AuRh2Mg8 in C2/m, no. 12, (001)-oriented surface, 18.5 Å slab / BEEF-vdW (remark: doubtful: it includes the strain energy of another functional's geometry) / surface energy 1.4 J/m2
SnCdPb2Te4 in P4mm, no. 99, (110)-oriented surface, 6.3 Å slab / hybrid DFT (HSE06) (remark: doubtful: it includes the strain energy of another functional's geometry) / surface energy 0.1 J/m2
CoNi2Al4 in R-3m, (0001) surface, 19.4 Å film / DFT (r2SCAN) / surface energy 1.8 J/m2
WPd2Ag in P4/mmm, (110) surface, 5.9 Å film / hybrid DFT (HSE06) (remark: doubtful: it includes the strain energy of another functional's geometry) / surface energy 1.8 J/m2